Crystal & Symmetry & Theory & Electronic DOS in a window of about ±0.4 eV centered on the Fermi energy [states/eV per atom] \\
\hline
PdGaO2 & P63/mmc & MS-PBEl & 0.129 \\
Ni$_{4}$YbB & P6/mmm & HSEsol & 0.618 \\